{"formula": "Si(100)-(2×1):Cl with one Cl per dimer atom", "case": "etch step (*Si)2SiCl2 + H2O(g) → (*Si)SiCl2(OH) + *SiH (H2O breaking the Si-Si back bond; once the site has reacted with 1 Cl2), supercell cross-section 1.18 nm²", "xc": "HSE06-D3(BJ)//r²SCAN+rVV10 with a ωB97M-V cluster correction", "remark": "not checked against measurements; includes the strain of a crowded layer", "adsorption energy of the pre-reaction complex (negative if exothermic) [eV]": -0.14, "reaction energy from separated reactants to product [eV]": -1.66}
{"formula": "α-cristobalite SiO2(101) with 4.9 Si-H per nm²", "case": "etch step (*O)3SiH + H2O(g) → (*O)3Si(OH) + H2(g) (H2O replacing H), 1.63 nm² cell", "xc": "HSE06-D3(BJ)//r²SCAN+rVV10 with a CCSD(T) cluster correction", "remark": "not checked against measurements", "adsorption energy of the pre-reaction complex (negative if exothermic) [eV]": -0.19, "reaction energy ΔEr (free reactants → free products) [eV]": -1.02, "reaction energy from separated reactants to adsorbed products [eV]": -1.09, "E_des of the gaseous product [eV]": 0.07}